{"formula": "alpha-quartz GeO2", "sg": "P3121", "case": "F on O's site next to Hf on Ge's site, charge 0, spin 1/2, about C1 symmetry, nucleus: F with 1 Hf at 1.97 Å, part of the defect, 2.41 Å from the atom with the most spin", "xc": "HSE06", "remark": "this charge is never the stable one; in a test radical the isotropic part was over 25% off the all-electron value", "isotropic ¹⁹F hyperfine coupling a [MHz]": 459, "axial ¹⁹F hyperfine coupling b (A∥ = a + 2b) [MHz]": 163}